Calculated properties

Q: What does GGA-PBEsol give for Pb substituting for In in Au6In (P4/mmm) (1 in 4)?
A: The D(E) averaged from about 0.4 eV below to about 0.4 eV above EF is 0.320 states/eV per atom.